{"compound": "Li2CaGeO4", "space_group": "I-42m, No. 121", "method": "G0W0@r2SCAN (with r2SCAN's spin-orbit coupling added)", "smallest vertical gap minus band gap by single-shot GW including spin-orbit effects [eV]": 0.05}
{"compound": "BaSe2", "space_group": "I4/mcm, No. 140", "method": "G0W0@r2SCAN (with r2SCAN's spin-orbit coupling added)", "smallest vertical gap minus band gap by single-shot GW including spin-orbit effects [eV]": 0.58}